Calculated properties

According to rMS-RPBEl, a (100)-oriented surface of CoPdNi₂ (#119) (8.9 Å film) has a DOS within ~0.2 eV of EF of 0.925 states/eV per atom, a near-EF spin polarization of -74.69 % and a maximum spin magnetic moment on a single atom of 2.106 μB.
According to HSE06, WSnS₂Se₂ (#8) has a DOS within ~0.2 eV of EF of 0.247 states/eV per atom.